First-principles data

crystal	symmetry	functional	refractive index at 589 nm (along b)	refractive index at 589 nm (perpendicular to the ab plane)	refractive index at 589 nm (along a)
BiSb3Te6	Cm, No. 8	r²SCAN+rVV10 shifted to the HSE06 gap	5.41	5.56	7.57